Simulation summary

According to SevenNet-l3i5 (machine-learned potential), Pb2SrBaBr2 (R-3m) (2/2 SL) has a volume of 37.5 Å³ per atom.